{"compound": "otherwise bare Si(111) (2×2) adatom surface", "system": "reaction Br* + H* → HBr(g) (recombinative desorption) at an adatom and the nearest rest atom (Si-Br and Ge-H), 1.54 nm² cell", "method": "r2SCAN+rVV10", "remark": "the saddle may be that of another motion", "ZPE correction to the barrier [eV]": -0.08}
{"compound": "H-covered Si(001)-2×1 with unrebonded SB steps", "system": "reaction SiH4(g) + H* → SiH3* + H2(g) (exchange with a surface group; the molecule's Si atom gives one of its own H atoms to the leaving group, and takes the surface's) at a surface Si atom at a step's edge, 4.73 nm² cell", "method": "r2SCAN+rVV10", "zero-point correction to Ea from the adsorbed state [eV]": -0.12, "change in the transition-state energy on including ZPE, versus separated reactants [eV]": -0.09, "ZPE correction to the adsorption energy of the unreacted adsorbed state [eV]": 0.03, "ZPE(separated products) − ZPE(separated reactants) [eV]": -0.09}
{"compound": "OH-covered SiO₂ (101) surface (α-cristobalite model) with 4.9 (Si-O)3Si-OH groups per nm²", "system": "etch step (*O)2Si(OH)2 + H2O(g) + H2O(g) → (*O)Si(OH)3 + *OH + H2O(g) (H2O breaking the Si-O back bond, with a second H2O as the proton's relay; once the site has reacted with 1 H2O), 1.63 nm² cell", "method": "r2SCAN+rVV10", "zero-point vibrational energy correction to the barrier from the adsorbed state [eV]": -0.07, "difference in zero-point vibrational energy between the transition state and the separated reactants [eV]": 0.19, "zero-point correction to the co-adsorption energy of both molecules before reaction [eV]": 0.26, "ZPVE correction to ΔE_rxn (separated products relative to separated reactants) [eV]": 0.11}